Computed values

Q: What does HSE06 hybrid DFT give for AcTa3O9 [Pnma]?
A: The theoretical band gap is 4.27 eV.